{"formula": "the aqueous reaction CH3C(O)OOH + SiF(OH)2(CH2SiH3) → CH3COOH + SiF(OH)2(OCH2SiH3)", "case": "undissociated molecules at 1 mol/L in pure water, no explicit solvent", "xc": "LC-ωPBE-D3(BJ)/SMD//B3LYP-D4", "remark": "checked against only a few measurements", "Gibbs energy of reaction at 25 °C [kJ/mol]": -300.5}
{"formula": "conversion of HOCl and SiH(OH)(SiH3)2 to HCl and SiH(OH)(SiH3)(OSiH3) in an aqueous medium", "case": "un-ionized molecules at 1 M in pure water, without explicit solvation", "xc": "ωB97M-V/SMD//B3LYP-D4", "remark": "checked against only a few measurements", "Gibbs energy of reaction at 25 °C [kJ/mol]": -442.6, "electronic energy of reaction [kJ/mol]": -449.9}